{"formula": "Co diffusion along the Σ9 (114)[1-10] symmetric tilt grain boundary in fcc Cu", "xc": "RPBE", "remark": "the same calculation in r2SCAN missed its lab check", "E_m of the substitutional Co–Cu vacancy pair along [11̄0] [eV]": 0.53, "E_m of the substitutional Co–Cu vacancy pair along [221̄] [eV]": 0.61, "diffusion barrier of the Co interstitial or interstitialcy along [11̄0] [eV]": 0.45, "diffusion barrier of the Co interstitial or interstitialcy along [221̄] [eV]": 0.56}
{"formula": "Co diffusion along the Cu(111)/Al-terminated α-Al₂O₃(0001) coincidence interface", "case": "matched at 13:4 surface cells, rotated by 13.9°, Al2O3 strained by -4.2% and -4.2%", "xc": "DFT (PBEsol)", "remark": "the same calculation in r2SCAN missed its lab check; an idealized interface; the cell's two interfaces act on each other across the thin layer", "E_m of the substitutional Co–Cu vacancy pair along [1̄01] [eV]": 1.79, "E_m of the substitutional Co–Cu vacancy pair along [12̄1] [eV]": 1.79, "diffusion barrier of the Co interstitial or interstitialcy along [1̄01] [eV]": 1.35, "diffusion barrier of the Co interstitial or interstitialcy along [12̄1] [eV]": 1.35}